Computed values

According to PBE, rhombohedral Cd2Li2NSb (R3m) has a theoretical bandgap of 0.0 eV.
At the LAK level, tetragonal ZnCo6GeC2 (P4/mmm) shows a theoretical bandgap of 0.0 eV.